Calculated properties

At the DFT (r2SCAN) level, monoclinic Na3ScF6 shows a ΔE_f of -3.52 eV per atom. According to DFT (r2SCAN), Ce4UN5 in I4/mmm has a ΔE_f of -1.65 eV per atom. At the DFT (r2SCAN) level, Sr3MgTc2O9 in P-3m1, trigonal shows a ΔE_f of -2.56 eV per atom. According to DFT (r2SCAN), Y3ScFe8 in R3m, rhombohedral has a ΔE_f of 0.00 eV per atom.